compound; symmetry; case; method; bulk modulus K [GPa]; experiment
RbLi2YF6; C2/m; -; r²SCAN; 51; -
LaNiP; I41md; -; r²SCAN; 112; -
hexagonal GaO; P63/mmc; -; r2SCAN+rVV10; 67; -
KYBe4N4; I4/mcm; -; r2SCAN+rVV10; 96; -
rhombohedral KLi(NO3)2; R-3; -; r2SCAN+rVV10; 33; -
monoclinic CrReMn2H2; C2/m; -; GGA-PBE; 252; -
orthorhombic TiAsTe; Immm; -; r²SCAN; 87; -
hexagonal YScSeS; P63mc; -; GGA-PBE; 88; -
hexagonal LiSr2Ni3; P63/mmc; nonmagnetic calculation; r²SCAN; 27; -
tetragonal SrThF6; P42/m; nonmagnetic calculation; r2SCAN+rVV10; 47; -
cubic ZrNbBe4; F-43m; -; r²SCAN; 129; -
cubic SrSi2; P4332; -; r2SCAN+rVV10; 65; bulk modulus = 50.3 GPa (SrSi2 type)
orthorhombic NdRe2B2; Fddd; -; GGA-PBE; 188; -
CaRh6As4; P-6m2; -; GGA-PBE; 170; -
monoclinic BaZrB2O6; C2; -; r²SCAN; 152; -
orthorhombic ZrMnIr2; Pmmm; -; r²SCAN; 206; -